First-principles data

formula  symmetry  case  theory  remark  result
Mo₄WNb  Cmm2  (010)-oriented surface, t_film = 4.5 Å  r2SCAN  -  surface energy 2.90 J/m²
Ti4MoIr5  P4/mmm  (110) surface, 4.0 Å film  HSE06  -  work function 4.46 eV
Rh₅VTi₆  C2/m  Au(Rh) center (next to 4 Rh, 8 Ti and 2 V), 1-in-15 replacement  PET-OMat-S (machine-learned potential)  -  substitution energy 1.32 eV
Pt₈Sr₂SbP₁₁  P1  -  TPSS  doubtful: it includes the strain energy of another functional's geometry  formation energy -0.68 eV per atom
AlPdSrBa  R3m  neutral V(Pd) center, 28-atom cell, chemical potentials of the pure elements  r²SCAN+SOC  doubtful: it includes the strain energy of another functional's geometry  formation energy 2.20 eV
BiHfMg  P4/nmm  (100)-oriented surface, t_film = 6.5 Å  PBEsol  -  surface energy 1.19 J/m²
ordered Ta₁.₇₅Nb₀.₂₅C  Pm  -  r2SCAN  -  transverse speed of sound in a polycrystal 3.322 km/s; elastic Debye temperature 457.9 K
NbPd2Al3  P4/mmm  (101) surface, 14.1 Å film  PBEsol  -  surface energy 1.96 J/m²